Computed values

With PBEsol, we obtain for a neutral Mg vacancy (site 1 of 3) in ordered Mg0.5Zn0.5O in P3m1, trigonal (36-atom supercell, elemental reference states) a formation energy E_f of 8.73 eV.

Calculations on a (11-20) slab of PbSnSSe in R3m, rhombohedral (film 6.3 angstroms in thickness) with PBEsol yield a calculated band gap of 0.27 eV.